| Formula | Symmetry | System | Functional | Remark | Result |
|---|---|---|---|---|---|
| Ir | #225 | in uniaxial strain normal to (100), lateral lattice held | r²SCAN | - | ρv² of the slowest elastic wave at 6% elongation 152.7 GPa; ρv² of the slowest elastic wave at 9% elongation 134.0 GPa |
| diamond cubic Si | Fd-3m | Sn on Si's site next to interstitial N, charge 0, spin 1/2, about Cs symmetry, nucleus: Sn with 4 Si at 2.55 to 2.64 Å, part of the defect, 3.22 Å from the atom with the most spin | HSE06 | sensitive to the k-mesh; the isotropic part lacks core polarization | tin-119 hyperfine tensor eigenvalue with the smallest absolute value -561 MHz; principal ¹¹⁹Sn hyperfine coupling constant of intermediate magnitude -625 MHz; tin-119 hyperfine tensor eigenvalue with the largest absolute value -670 MHz |
| pristine monoclinic ZrO₂(1̄11) | - | surface O atom (bonded to 2 Zr, and to Si of the adsorbate; 0.2 Å above the adsorbate-free surface's top heavy atom) beside reacted SiCl4 (split into Cl3Si (on O and Zr) and Cl (on Zr)), coverage 0.75 per nm² | r2SCAN+rVV10 | other products may be lower | shortest O–Zr bond length 2.22 Å; longest O–Zr bond 2.30 Å; O–Si(ads) bond length 1.59 Å |
| Al3Sc | Pm-3m | Li on Al's site | RPBE on r2SCAN geometries | not checked against measurements | Li impurity formation energy, referenced to bulk Li and bulk Al 0.22 eV |
| amorphous ternary oxide containing gallium and zinc in a mole ratio of 2 to 1 | - | O atom (bonded to 2 Ga and 1 Zn; 2.75 Å from the defect) (the higher in coupling of 2 such) at interstitial H (charge -1; as H on metal; nearest metals Ga at 1.6 Å, Zn at 1.8 Å, Ga at 2.9 Å, Ga at 3.2 Å and Zn at 3.2 Å) | r²SCAN | such values missed their lab check; a learned potential made the glass; usually not the lowest form at this charge; includes a lasting rearrangement of the glass | ¹⁷O quadrupole coupling constant (C_Q) 5.57 MHz; EFG tensor asymmetry 0.75 |
| dissociation of adsorbed COH into adsorbed OH and adsorbed C on the Si-terminated (112) surface of tetragonal MoSi₂ | - | - | harmonic transition-state theory on optB88-vdW//rev-vdW-DF2 | the same calculation in rev-vdW-DF2 missed its lab check on barriers; the surface itself rearranges | log10 of the reverse rate constant in s⁻¹ at 300 °C, per site at unit coverages -5.4 |
| amorphous InGaZnO4 of low density (5.53 g/cm³) | - | Ga atom (bonded to 4 O; 3.77 Å from the defect) at interstitial H (charge +1; as a hydroxyl; nearest metals In at 2.5 Å, Zn at 2.6 Å, Zn at 2.8 Å, Ga at 2.9 Å and Zn at 3.2 Å) | HSE06 on r2SCAN geometries | such values missed their lab check; a learned potential made the glass | ⁷¹Ga quadrupole coupling constant (C_Q) 23.5 MHz |
| one Cr atom on an ideal, vacancy-free hexagonal bilayer SiO₂ film (free-standing) | - | - | HSE06+rVV10 on r2SCAN+rVV10 geometries | the same calculation in r2SCAN+rVV10 missed its lab check | binding energy at the global-minimum site with respect to the free atom, positive if bound 0.12 eV; saddle-point energy for passing through, measured from the free-atom limit 0.53 eV |
| SiI₂OCH(CH₂N(CH₃)₂)(CH₃)* dissociation to SiI₂* + dmap* over NiSi(111) (Ni/Si termination) | - | dmap: 1-dimethylamino-2-propoxide | r2SCAN+rVV10//rev-vdW-DF2 | not checked against measurements; the surface itself rearranges; a bond is so stretched that an adsorbate may be little more than its pieces | energy of reaction with all species adsorbed separately -0.65 eV |
| single N atom bound to the Ru(0001) slab already carrying 1.9 C2H5C5H4 fragments per nm² | - | 1.59 nm² cell | rev-vdW-DF2 | - | smallest bond length between N of the adsorbate and Ru of the surface 1.92 Å |
| amorphous ternary oxide containing gallium and zinc in a mole ratio of 1 to 5 | - | Zn atom (bonded to 4 O; 3.47 Å from the defect) at interstitial H (charge +1; as a hydroxyl; nearest metals Ga at 2.3 Å, Zn at 2.6 Å, Ga at 2.7 Å, Zn at 2.9 Å and Zn at 3.1 Å) | r²SCAN | not checked against measurements; a learned potential made the glass; without the cell's charged background, about 0.2 eV higher per unit of positive charge; with the core hole its sign may differ | Zn 1s XPS binding energy shift (initial-state approximation) referenced to the mean of all Zn sites in the defect-free film -0.28 eV; change in the atom's initial-state Zn 1s binding energy on introducing the defect 0.11 eV |
| SiO₂ glass | - | one CO molecule, at one cell's bottleneck, in a ring of 7 Si and 7 O atoms, centred 2.22 Å from the nearest atom of the undisturbed glass, closest contact O to O 2.55 Å | rev-vdW-DF2 on r2SCAN+rVV10 geometries | not checked against measurements; a learned potential made the glass | permeation energy barrier ΔE_perm (top of the easiest pathway through the glass, with the free gas as zero) 0.76 eV; E_a for diffusion (highest transition state on the easiest route through the glass vs. the most stable site) 0.97 eV |
| gas-phase reaction Ru(C2H5)Cp(CO)2 + C6H5OH → Ru(OC6H5)(C2H5)(CO)2 + CpH | - | second reactant: a molecular model of a phenolic hydroxyl; surface modeled: an oxidised carbon mask, or a resist | ωB97X-D3(BJ) | - | entropy of activation at 298 K and 1 bar (singlet pathway, from separated reactants) -185.5 J/(mol K); ΔZPVE from the separated reactants to the singlet TS -11.1 kJ/mol |
| WSi₂ | #139 | N atoms dispersed at random in the lattice interstices, 12.2 per 100 lattice sites | PBEsol | a cell changed shape, which a film might not allow | ρ 9.38 g/cm³; volumetric strain with respect to the ideal crystal with an equal number of sites (error bar of at least 0.5 percentage points) 8.3 % |
| a 4-atom Mo cluster on fluorinated α-Al2O3(0001), with 15.3 bridging F per nm² | - | unreacted with the surface | r2SCAN+rVV10 | this method missed its lab check; the flat form isn't level | energy of the heaped or upright form less the flat-lying form -0.03 eV |
| decomposition of adsorbed AlH(CH₃) to adsorbed AlH and adsorbed CH₃ on Al/Ir-terminated IrAl(110) | - | - | harmonic transition-state theory on RPBE//rev-vdW-DF2 | the barrier may be far too high, as the path may not begin at the reactant's lowest pose; an earlier saddle may be higher | log10 of the reverse rate constant in s⁻¹ at 300 °C, per site at unit coverages 6.0 |